Simulation summary

1. (10-10) mercury telluride surface [P3_221], 6.9 Å film: HSE06@PBE theoretical direct band gap 1.294 eV; vs expt.: bulk HgTe (F-43m): band gap = 0.0 eV (300 K)